Within DFT (r2SCAN), ZnMnCr4S8 (F-43m) is found to have a highest phonon frequency of 392 cm-1, a mean phonon frequency of 248 cm-1, a Debye temperature of the mean phonon frequency of 475 K, a widest phonon gap of 0 cm-1, a zero point energy of 46.1 meV/atom and an isochoric specific heat at 298 K of 0.525 J/(g K).
Holes in In3AsS3 (Cm) was studied in r²SCAN with spin–orbit coupling (remark: The undoped crystal's own electrons and holes change the coefficient by 10 μV/K or more up to 10¹⁹ per cm³ at 900 K, and the second set's often at heavier doping and lower temperature too. Those values hang on the gap, and on giving electrons and holes the same relaxation time. r2SCAN usually makes a gap too narrow. HSE06 gives these bands a gap of 1.25 eV), where its highest power factor over relaxation time (300 K) equals 14 ×10¹⁰ W/(m K² s), its highest power factor over relaxation time (600 K) equals 23 ×10¹⁰ W/(m K² s) and its highest power factor over relaxation time (900 K) equals 27 ×10¹⁰ W/(m K² s).